Calculated properties

Task: estimate the DFT-r2SCAN result for a neutral vacant carbon site (Va_C) (site 1 of 5) in ordered Sn0.2Si0.8C in Cm (30-atom host supercell, chemical potentials taken from the elemental phases) (remark: doubtful: it includes the strain energy of another functional's geometry).
Answer: ΔEf 5.11 eV

Q: What does DFT-PBEsol give for the neutral germanium self-interstitial (Ge_i) in ordered Sn0.25Ge0.75 in P3m1 (Sn-rich limit, 36-atom supercell) (remark: doubtful: the cell, or its vacuum, may be too small for this result)?
A: The ΔEf is 0.99 eV.